First-principles data

| Compound | Case | Functional | Remark | Shortest bond from adsorbate Mo to surface Mo [Å] | Shortest bond from adsorbate Cl to surface Mo [Å] | Mo-Cl bond length within the adsorbate [Å] |
|---|---|---|---|---|---|---|
| MoCl adsorbed on Mo(110) precovered with 5.3 C per nm² | 1.12 nm² cell | rev-vdW-DF2 | the surface itself rearranges; the layer rearranges into a higher form than its reference, and a lower one may exist; the layer has a lower arrangement that the search missed | 2.60 | 2.40 | 2.49 |